Calculated properties

reaction CH3OH* → CH3O* + H* on Ru(0001) precovered with 0.6 p-cymene per nm², 1.59 nm² cell, cymene: p-cymene
functional: harmonic transition-state theory on optB88-vdW//rev-vdW-DF2
remark: the same calculation in rev-vdW-DF2 missed its lab check on clean surfaces' barriers; any barrier to entering the layer is left out
log10 of the reactive sticking probability at 300 °C, assuming no blocking by the layer: -1.8

the aqueous reaction CH3C(O)OOH + SiF3(SiF3) → CH3COOH + SiF3(OSiF3), undissociated molecules at 1 mol/L in pure water, no explicit solvent
functional: ωB97M-V/C-PCM//B3LYP-D4
remark: checked against only a few measurements
Gibbs free energy change for the reaction at 25 °C: -586.6 kJ mol⁻¹

amorphous In-Ga-Zn oxide (In:Ga:Zn = 3:2:1), In atom (bonded to 5 O; 3.59 Å from the defect) at an O vacancy (charge 0; the missing O was bonded to 1 In and 2 Ga; nearest metals Ga at 1.5 Å, Ga at 1.7 Å, In at 2.7 Å, Ga at 3.3 Å and Zn at 3.6 Å)
functional: r2SCAN
remark: not checked against measurements; a learned potential made the glass; with the core hole its sign may differ
initial-state In 1s core-level binding energy shift relative to the In average in the defect-free film: 0.11 eV
initial-state In 1s core-level binding energy shift relative to the same atom in the defect-free structure: -0.02 eV

hydroxylated α-Al2O3(0001), with 15.3 bridging OH per nm², band of the symmetric Mo-Cl stretch of Cl bonded to Mo (mixed with the motion of the slab's own bonds; one mode per cell) at the reacting site before the step O-MoCl4* + H2O → O-MoCl3(OH)* + HCl (earlier: MoCl5 binds at O-H and loses Cl as HCl), 1.4 nm² cell
functional: PBEsol
d_avg of the bonds involved in the stretching mode: 2.319 Å

Al3Ni2 (P-3m1), F at a vacancy of Ni near Ni on Al's site, replacing one 2d Al atom
functional: PBEsol + defect scattering theory
remark: not checked against measurements; another form has nearly the same energy
Tr(Δρ0)/(3c) (c → 0): 35.0 μΩ cm per at.%

pristine RuO2(110), ordered monolayer of the phosphonic acid C6H7O3P (R-PO(OH)2 → RPO3H* + H*, R = phenyl, H* on a surface anion)
functional: BEEF-vdW on rev-vdW-DF2 geometries
remark: not checked against measurements; r2SCAN+rVV10's magnetism here may be an artefact; a small difference, which magnifies errors; at one density or more, not every molecule is bonded to the surface; at one density or more, protons moved, so the layer isn't quite the equation's product; at one density or more, without spin, though the layer may be magnetic
reaction energy per additional molecule as coverage goes from 3.40 to 5.10 nm⁻² (negative if favourable): 0.2 eV

Pt monomer on Cu(110)
functional: transition-state theory on RPBE with r2SCAN+rVV10's prefactor
remark: the same calculation in r2SCAN+rVV10 missed its lab check on barriers
hop frequency per pathway in the easiest direction at 25 °C: 39000 s⁻¹
hop frequency per pathway in the easiest direction at 100 °C: 1.4e+06 s⁻¹
hop frequency per pathway in the easiest direction at 250 °C: 7.8e+07 s⁻¹
hop frequency per pathway in the easiest direction at 400 °C: 7.3e+08 s⁻¹

gas-phase ligand exchange SiH3N(CH3)2 + SiH(CH3)3 → SiH4 + Si(CH3)3(N(CH3)2)
functional: transition-state theory with Eckart tunneling on CCSD(T)//ωB97X-D3(BJ)
remark: not checked against measurements
log₁₀[k∞(100 °C)/(cm³ molec⁻¹ s⁻¹)]: -32.6
log₁₀[k∞(200 °C)/(cm³ molec⁻¹ s⁻¹)]: -29.1
log₁₀[k∞(300 °C)/(cm³ molec⁻¹ s⁻¹)]: -26.7
log₁₀[k∞(400 °C)/(cm³ molec⁻¹ s⁻¹)]: -25.1

F on O's site in amorphous Ga-Zn oxide (Ga:Zn = 5:1), at an O site originally bonded to Ga at 1.84 Å, Ga at 1.88 Å, Ga at 1.90 Å
functional: r2SCAN
remark: a learned potential made the glass; not checked against measurements; one site in one model
energy of the oxygen vacancy filling reaction with half a molecule of F2 (defect charge 0 unfilled and +1 filled, Fermi level at the conduction band minimum, negative if favoured): -4.34 eV
energy of the oxygen vacancy filling reaction with half a molecule of F2 (defect charge +2 unfilled and +1 filled, Fermi level at the conduction band minimum, negative if favoured): -5.16 eV

(101)-oriented α-cristobalite SiO2 with a single-silanol surface concentration of 4.9 × 10¹⁴ cm⁻², O atom (in C4H12NO3Si; bonded to O and Si; accepting an H bond from O) of the adsorbed product of the step O-SiH2(NEt2)* + O3 → O-SiH(NEt2)(OOOH)* (earlier: SiH2(NEt2)2 binds at O-H and loses NEt2 as HNEt2), coverage 0.61 per nm²
functional: r2SCAN on r2SCAN+rVV10 geometries
remark: the product may have lower forms
ground-state partial charge on O from Bader analysis: -0.86 e

GeCl2I2 + HI → GeClI3 + HCl (gas-phase protonolysis)
functional: r2SCAN-D4//ωB97X-D3(BJ)
remark: the same calculation in ωB97M-V missed its lab check on activation energies
enthalpy of the singlet transition state relative to the separated reactants at 298 K: 113.0 kJ mol⁻¹

pristine Ni(111), ordered monolayer of the thiol C11H24S (R-SH → RS* + ½ H2, R = undecyl), 3.85 molecules per nm², 1 per cell
functional: r2SCAN+rVV10 on rev-vdW-DF2 geometries
remark: this kind of calculation missed its lab check; such changes were mostly too negative
Φ_coated − Φ_uncoated: -1.81 eV

3C-GaP, magnesium–vacancy defect pair (MgGa–VP), charge +1, spin 1/2, about C3v symmetry, nucleus: P with 4 Ga at 2.36 Å, 5.77 Å from the atom with the most spin, mean of 6 alike
functional: HSE06
remark: this charge is never the stable one; the isotropic part lacks core polarization
³¹P A-tensor principal component of least magnitude: 11.9 MHz
³¹P principal hyperfine coupling constant (intermediate in magnitude): 12.4 MHz
largest-magnitude principal value of the ³¹P hyperfine tensor: 15.8 MHz

reconstructed hydroxylated tetragonal SrTiO3(001) with SrO termination, μ2-OH bridging two Sr plus lattice OH, after adsorption of 6.6 HCl/nm², removal of one surface atom as SrCl2(g), 1.21 nm² cell
functional: r2SCAN+rVV10
remark: not checked against measurements; a rebuilt layer, which a real surface needn't reach; an upper bound
lowest-energy removal cost among the sites examined, any ligands taken off the surface: 3.87 eV

Si0.5Ge0.5(100), with OH on each dimer's Si and H on its Ge, on alternate sides of the row, C atom (in C4F6; bonded to 2 C and F) of reacted hexafluorobutadiene (inserted into a surface Ge-Si bond), coverage 0.82 per nm²
functional: PBEsol ΔSCF on r2SCAN+rVV10 geometries
remark: its lab check passed, but had no case like this; one random arrangement of the alloy; other products may be lower; less sure, as electrons probably drifted into a level that the hole pulls down
C 1s core-level binding energy (CLBE, from the surface's pre-adsorption vacuum level, aligned to one measured peak): 292.04 eV

amorphous phase of In-Ga-Zn-O with 1:3:6 cation stoichiometry, Zn atom (bonded to 5 O at 1.87 to 2.41 Å), defect-free, quenched sample 8
functional: r2SCAN
remark: such values missed their lab check; a learned potential made the glass
zinc-67 quadrupolar coupling C_Q: -30.6 MHz
asymmetry ηQ of the quadrupole coupling tensor: 0.50